DFT results

* isolated F⁰–Ar⁰ atom pair, energetically lowest electronic state obtained: scalar-relativistic r2SCAN relative energy E_rel of the second-lowest vs. the lowest electronic configuration found at 0.15 Å 0.44 eV, relative energy E_rel of the second-lowest vs. the lowest electronic configuration found at 0.2 Å 0.24 eV, relative energy E_rel of the second-lowest vs. the lowest electronic configuration found at 0.25 Å 0.49 eV, relative energy E_rel of the second-lowest vs. the lowest electronic configuration found at 0.3 Å 0.52 eV, relative energy E_rel of the second-lowest vs. the lowest electronic configuration found at 0.35 Å 0.23 eV, relative energy E_rel of the second-lowest vs. the lowest electronic configuration found at 0.45 Å 0.03 eV
* isolated Al⁰–Cd⁰ atom pair, energetically lowest electronic state obtained: scalar-relativistic r2SCAN relative energy E_rel of the second-lowest vs. the lowest electronic configuration found at 0.3 Å 0.47 eV, relative energy E_rel of the second-lowest vs. the lowest electronic configuration found at 0.35 Å 0.78 eV, relative energy E_rel of the second-lowest vs. the lowest electronic configuration found at 0.4 Å 0.71 eV, relative energy E_rel of the second-lowest vs. the lowest electronic configuration found at 0.8 Å 0.35 eV, relative energy E_rel of the second-lowest vs. the lowest electronic configuration found at 1.2 Å 0.74 eV, relative energy E_rel of the second-lowest vs. the lowest electronic configuration found at 1.3 Å 0.49 eV